Within r2SCAN (VASP, unrelaxed), S for Si in plane 4 (site 8, with 4 Si as neighbours) at a contact of amorphous Ti0.50Si0.50 on Si, wide sample 7 is found to have an energy of segregation from the bulk of -0.44 eV and an electron injection barrier shift of -0.552 eV.
the Sn-doped a-Mo0.33Si0.67/Si contact (sample 3, dopant on Si site 1 in plane 4, with 4 Si neighbors) was studied in r2SCAN (VASP, relaxed), where its energy of segregation from the bulk equals 0.26 eV, its electron injection barrier shift equals -0.053 eV and its volume change on adding the dopant equals 6.63 Å3.
the C-for-Si substitution in layer 3 of a-Ti0.62(Si,Ge)0.38/Si0.5Ge0.5 interface sample 1 (site 2, NN: 2 Ge + 2 Si) was studied in r2SCAN (our DFT code, on VASP's structure, k points: 4), where its energy of segregation from the bulk equals -0.31 eV and its electron injection barrier shift equals 0.065 eV.
substitutional As on Si site 8 (6 Ti and 2 Si neighbors) in the film of the amorphous Ti0.62Si0.38/Si contact (sample 1) was studied in r2SCAN (our DFT code, on VASP's structure, k points: 4), where its energy of segregation from the bulk equals -0.67 eV and its electron injection barrier shift equals -0.013 eV.
Within r2SCAN (VASP, relaxed, k points: 4), sample 4 of the a-Ti0.33(Si,Ge)0.67/Si0.5Ge0.5 contact stack with As in place of Ge in the film (site 5, coordination shell of 3 Ti, 2 Ge and 1 Si) is found to have an energy of segregation from the bulk of -1.17 eV, an electron injection barrier shift of -0.059 eV and a volume change on adding the dopant of -0.366 Å3.
Within HSE06 + spin-orbit coupling, B for Si in the film (site 1, with 2 Ti and 4 Si as neighbours) at a contact of amorphous Ti0.50Si0.50 on Si, wide sample 4 is found to have an energy of segregation from the bulk of -1.35 eV and an electron injection barrier shift of 0.008 eV.
Al for Si in plane 1 (site 1, with 1 Ti and 4 Si as neighbours) at a contact of amorphous Ti0.50Si0.50 on Si, sample 23 was studied in HSE06 (VASP, unrelaxed), where its energy of segregation from the bulk equals -1.13 eV and its electron injection barrier shift equals 0.258 eV.
Within r2SCAN (our DFT code, on VASP's structure), substitutional Ga at Ge site 15, coordinated by 5 Ti, 2 Ge and 2 Si, on the film side of the a-Ti0.50(Si,Ge)0.50/Si0.5Ge0.5 interface (wide sample 4) is found to have an energy of segregation from the bulk of -0.55 eV and an electron injection barrier shift of 0.001 eV.
the antimony atom replacing silicon at film site 22, with 5 titanium and 2 silicon neighbours, in wide sample 6 of an amorphous Ti0.50Si0.50 contact to silicon was studied in r2SCAN (our DFT code, on VASP's structure, spin orbit: False), where its energy of segregation from the bulk equals -0.45 eV and its electron injection barrier shift equals -0.019 eV.
B for Si in plane 2 (site 1, with 1 Ge and 3 Si as neighbours) at a contact of amorphous Ti0.50(Si,Ge)0.50 on Si0.5Ge0.5, sample 13 was studied in r2SCAN (our DFT code, on VASP's structure, k points: 4), where its energy of segregation from the bulk equals -0.21 eV and its electron injection barrier shift equals 0.180 eV.
Within r2SCAN (VASP, unrelaxed, k points: 4), the P-doped a-Ti0.50Ge0.50/Ge contact (sample 1, dopant on Ge site 2 in plane 2, with 4 Ge neighbors) is found to have an energy of segregation from the bulk of -0.45 eV and an electron injection barrier shift of -0.270 eV.
substitutional P at Ge site 6, coordinated by 5 Ti, 1 Ge and 1 Si, on the film side of the a-Ti0.50(Si,Ge)0.50/Si0.5Ge0.5 interface (wide sample 4) was studied in r2SCAN (VASP, relaxed, k points: 3), where its energy of segregation from the bulk equals -1.15 eV, its electron injection barrier shift equals 0.007 eV and its volume change on adding the dopant equals -0.226 Å3.
substitutional C on Si site 12 (8 Ti and 1 Si neighbors) in the film of the amorphous Ti0.50Si0.50/Si contact (sample 18) was studied in HSE06 + spin-orbit coupling, where its energy of segregation from the bulk equals 0.49 eV and its electron injection barrier shift equals 0.022 eV.
P for Si in the film (site 1, with 3 Ni and 4 Si as neighbours) at a contact of amorphous Ni0.50Si0.50 on Si, sample 2 was studied in HSE06 + spin-orbit coupling, where its energy of segregation from the bulk equals -0.35 eV and its electron injection barrier shift equals -0.101 eV.
Al for Ge in the film (site 17, with 5 Ti, 1 Ge and 3 Si as neighbours) at a contact of amorphous Ti0.50(Si,Ge)0.50 on Si0.5Ge0.5, wide sample 3 was studied in HSE06 + spin-orbit coupling, where its energy of segregation from the bulk equals -0.65 eV and its electron injection barrier shift equals 0.008 eV.
the antimony atom replacing germanium at site 4 (atomic plane 3, 4 Si in the first coordination shell) in sample 2 of the junction between Si0.5Ge0.5 and amorphous Ni0.50(Si,Ge)0.50 was studied in r2SCAN (VASP, unrelaxed), where its energy of segregation from the bulk equals -0.7 eV and its electron injection barrier shift equals -0.694 eV.
Within HSE06 + spin-orbit coupling, substitutional As on Si site 1 (2 Pt and 2 Si neighbors) in layer 1 of the a-Pt0.50Si0.50/Si interface (sample 2) is found to have an energy of segregation from the bulk of -0.88 eV and an electron injection barrier shift of -0.133 eV.
Within HSE06 + spin-orbit coupling, the As-doped a-Ni0.50Si0.50/Si contact (sample 3, dopant on Si site 1 in plane 2, with 4 Si neighbors) is found to have an energy of segregation from the bulk of -1.06 eV and an electron injection barrier shift of -0.668 eV.
wide sample 5 of Si0.5Ge0.5 contacted by amorphous Ti0.50(Si,Ge)0.50 with Se substituted for Si at site 4 of plane 5 (coordination: 4 Si) was studied in HSE06 + spin-orbit coupling, where its energy of segregation from the bulk equals -0.64 eV and its electron injection barrier shift equals -0.662 eV.
the As-doped a-Hf0.50Si0.50/Si contact (sample 2, dopant on Si site 1 in plane 4, with 4 Si neighbors) was studied in HSE06 + spin-orbit coupling, where its energy of segregation from the bulk equals -0.56 eV and its electron injection barrier shift equals -0.310 eV.
Within r2SCAN (our DFT code, on VASP's structure), In for Si in plane 3 (site 1, with 4 Si as neighbours) at a contact of amorphous Ti0.33Si0.67 on Si, sample 2 is found to have an energy of segregation from the bulk of -0.4 eV and an electron injection barrier shift of 0.302 eV.
the antimony dopant replacing germanium at site 3 of atomic plane 4 (coordinated by 2 Ge and 2 Si) at the interface between Si0.5Ge0.5 and amorphous Ti0.50(Si,Ge)0.50, sample 22 was studied in HSE06 + spin-orbit coupling, where its energy of segregation from the bulk equals -0.52 eV and its electron injection barrier shift equals -0.685 eV.
Sn for Si in plane 3 (site 1, with 1 Ge and 3 Si as neighbours) at a contact of amorphous Ti0.50(Si,Ge)0.50 on Si0.5Ge0.5, sample 13 was studied in r2SCAN (our DFT code, on VASP's structure, k points: 4, spin orbit: False), where its energy of segregation from the bulk equals 0.12 eV and its electron injection barrier shift equals 0.06 eV.
Within r2SCAN (our DFT code, on VASP's structure), Se for Ge in the film (site 2, with 2 Ni and 3 Ge as neighbours) at a contact of amorphous Ni0.50Ge0.50 on Ge, sample 3 is found to have an energy of segregation from the bulk of -1.58 eV and an electron injection barrier shift of -0.134 eV.